Calculated properties

formula	theory	d_reactant(Sn-Si), leaving ligand [Å]	total WMBO to the leaving ligand	compliance-based force constant of the bond that breaks [N/m]	net charge on the dissociating ligand in the undissociated reactant from Bader analysis [e]	electronic bond dissociation energy without fragment relaxation [kJ mol⁻¹]
gas-phase reaction Sn(SiMe3)Cl3 → SnCl3 + SiMe3	PBE0-D3(BJ)	2.589	0.80	122	0.39	304